Formula; Space group; System; Method; Remark; ⁶⁹Ga quadrupolar coupling constant C_Q [MHz]; Spin density integrated over the atom's Voronoi cell [electrons]
wurtzite GaN; P63mc; F on N's site next to Zn on Ga's site, charge 0, spin 1/2, about C1 symmetry, nucleus: Ga with 4 N at 1.94 to 1.95 Å, 3.15 Å from the atom with the most spin; PBEsol on HSE06 geometries; this charge is never the stable one; 2.08; 0.010
rutile germanium dioxide; -; gallium dopant on a germanium site paired with a silicon dopant on a germanium site (Ga_Ge–Si_Ge), charge 0, spin 1/2, about Cs symmetry, nucleus: Ga with 6 O at 1.89 to 2.08 Å, part of the defect, 2.08 Å from the atom with the most spin; PBEsol on HSE06 geometries; -; 11.9; -0.004
β-gallium oxide; -; bismuth dopant on a gallium site (Bi_Ga), charge +1, spin 1/2, on the Ga site with 6 O at a mean 2.00 Å, about Cs symmetry, nucleus: Ga with 6 O at 1.93 to 2.09 Å, 5.52 Å from the atom with the most spin, mean of 2 alike; DD-PBE0 on HSE06 geometries; -; 12.0; 0.001
HfZrO4 (HZO); Pc; gallium dopant on a hafnium site paired with a tantalum dopant on a hafnium site (Ga_Hf–Ta_Hf), polar orthorhombic phase, Hf and Zr in alternate (001) planes, charge -1, spin 1/2, about C1 symmetry, nucleus: Ga with 6 O at 1.94 to 2.24 Å, part of the defect, 3.69 Å from the atom with the most spin; r²SCAN on HSE06 geometries; -; 8.63; 0.001
MgO (magnesium oxide); -; gallium dopant on a magnesium site paired with a lithium dopant on a magnesium site (Ga_Mg–Li_Mg), charge +1, spin 1/2, about Cs symmetry, nucleus: Ga with 6 O at 1.99 to 2.06 Å, part of the defect, 3.61 Å from the atom with the most spin; DD-PBE0 on HSE06 geometries; HSE06, which gave the structure, may spread the hole too far; -2.97; -0.001
InGaZnO4 (IGZO); P2/m; iridium dopant on a gallium site (Ir_Ga), Ga and Zn ordered in rows, charge 0, spin 1, about Cs symmetry, nucleus: Ga with 5 O at 1.91 to 2.04 Å, 3.12 Å from the atom with the most spin; PBEsol on HSE06 geometries; -; 11.7; -0.002
rutile SnO2; P42/mnm; Ga on Sn's site next to Ga on Sn's site, charge -1, spin 1/2, about Cs symmetry, nucleus: Ga with 6 O at 1.92 to 2.17 Å, part of the defect, 2.17 Å from the atom with the most spin; r²SCAN on HSE06 geometries; -; -9.59; -0.007